DFT results

- KFe5O8 [P4332, no. 212]: r2SCAN+U maximum local magnetic moment 3.90 μ_B, magnetisation μ_0M 0.37 T, ferromagnetic stabilization energy relative to the lowest competing magnetic order -253 meV per magnetic atom
- TcSiO4 [Cmmm]: HSE06 calculated bandgap energy 2.32 eV
- TaC2O6 [P1]: r2SCAN+rVV10 ρ 3.87 g/cc, decomposition energy ΔE_d (compound minus competing phases) 77 meV atom⁻¹, atomisation energy per atom 6.49 eV/atom
- perovskite-type RbNbO3 [Amm2, no. 38]: r²SCAN formation enthalpy -2.70 eV/atom
- double perovskite Ca2ScOsO6: HSE06 calculated minimum vertical gap between the valence and conduction bands 2.39 eV
- rhombohedral Al4C3: r²SCAN bulk modulus 171 GPa [lab value: bulk modulus 233 GPa]
- CoSb2-type RhP2: r2SCAN+rVV10 energy release (−ΔE) on reactive uptake of O2 5.53 eV per molecule, relative mass taken up as O2 in the first step 36.4 %
- FeAl2Sb3 [P3m1, no. 156]: r²SCAN ρ 4.56 g/cc, decomposition energy ΔE_d (compound minus competing phases) 206 meV atom⁻¹, atomisation energy per atom 3.23 eV/atom
- Y2RuO7 [Cm, no. 8]: r2SCAN+rVV10 formation enthalpy -2.34 eV/atom
- Sn5Te4 [C2, no. 5]: r2SCAN+rVV10 net spin moment 0.00 μB/atom
- Ta2Zn4N [P3, no. 143]: r²SCAN cell volume per atom 13.8 Å3/atom
- CdMnGeO4 [Pnma, no. 62], (100) slab: r2SCAN+U+rVV10 surface energy γ 1.05 J/m^2
- FeNi7 [P-6m2, no. 187]: r²SCAN formation enthalpy -0.02 eV/atom
- LiInF4 [I41/a, no. 88]: r²SCAN net spin moment 0.00 μB/atom
- ZnInSbTe [P3m1, no. 156]: r2SCAN+rVV10 bulk modulus 42 GPa
- ZnGeSiO5 [P21, no. 4]: r2SCAN+rVV10 ρ 3.84 g/cc, decomposition energy ΔE_d (compound minus competing phases) 69 meV atom⁻¹, atomisation energy per atom 5.33 eV/atom
- CuMgMnGaO4 [I-4]: r2SCAN+U decomposition energy ΔE_d (compound minus competing phases) 133 meV atom⁻¹
- SnMo2O7 [C2/c, no. 15]: r2SCAN+rVV10 (remark: the magnetic order is undecided) net spin moment 0.03 μB/atom
- Ag3Zn [Fm-3m], no spin: r2SCAN+rVV10 ρ 9.97 g/cc, atomisation energy per atom 2.78 eV/atom, D(E_F) 0.27 per eV per atom
- TlFeO2 [P63mc, no. 186]: r²SCAN net spin moment 0.00 μB/atom
- Na2Zn2O3 [P41212, no. 92], (001) slab: r²SCAN surface energy γ 0.85 J/m^2
- BiCoGeO5 [Pm, no. 6]: r2SCAN+U+rVV10 ρ 7.47 g/cc, decomposition energy ΔE_d (compound minus competing phases) 135 meV atom⁻¹
- Cs2KZrSF5 [I4mm, no. 107]: r²SCAN net spin moment 0.00 μB/atom
- IrO(AsO4) [P212121, no. 19]: r2SCAN+rVV10 formation enthalpy -1.00 eV/atom
- CuZnV2O6 [Cc, no. 9]: r2SCAN+U ρ 4.48 g/cc, decomposition energy ΔE_d (compound minus competing phases) 24 meV atom⁻¹
- beta-Ca3N2: r²SCAN calculated minimum vertical gap between the valence and conduction bands 1.39 eV [lab value: Ca3N2 (α, anti-bixbyite, Ia-3): band gap 1.55 eV]
- Lu2NiO5 [P212121]: r2SCAN+U formation enthalpy -2.75 eV/atom
- NiPdF4 [P21/c]: r²SCAN ρ 5.39 g/cc, decomposition energy ΔE_d (compound minus competing phases) 12 meV atom⁻¹, atomisation energy per atom 3.87 eV/atom
- Mg5CoFe12O24 [Imm2, no. 44]: r2SCAN+U cell volume per atom 10.8 Å3/atom
- Ca5GeP2 [P212121]: r²SCAN formation enthalpy -1.07 eV/atom
- KNa2Sb [Fm-3m, no. 225], (111) slab: r²SCAN surface energy γ 0.33 J/m^2
- Ba3Sb2P4 [P21/c, no. 14]: r²SCAN cell volume per atom 30.7 Å3/atom